{"compound": "C18H15Cl2NO3", "space_group": "No. 2", "method": "r²SCAN+rVV10", "mean atoms-in-molecules (AIM) charge on C [e]": 0.24, "mean atoms-in-molecules (AIM) charge on H [e]": 0.07, "mean atoms-in-molecules (AIM) charge on O [e]": -1.18, "mean atoms-in-molecules (AIM) charge on N [e]": -1.29, "mean atoms-in-molecules (AIM) charge on Cl [e]": -0.24}
{"compound": "Rb2MnCl2F2", "space_group": "I4/mmm", "method": "hybrid DFT (HSE06)", "calculated energy band gap [eV]": 5.6}
{"compound": "Sc-Co-Pd-Sn compound ScCoPdSn", "space_group": "No. 216", "method": "DFT (r2SCAN)", "average Bader volume of Sc [Å3]": 10.5, "average Bader volume of Co [Å3]": 15.6, "average Bader volume of Pd [Å3]": 20.2, "average Bader volume of Sn [Å3]": 20.0}
{"compound": "Y4SnSb2Se", "space_group": "No. 10", "method": "hybrid DFT (HSE06)", "calculated energy band gap [eV]": 0.0}